First-principles data

According to r²SCAN, pseudocubic Si3P4 [P-43m] has an effective mass of electrons of 0.47 m_e.
According to r²SCAN, La2SeSF2 [P4mm, no. 99] has an effective mass of electrons of 0.49 m_e.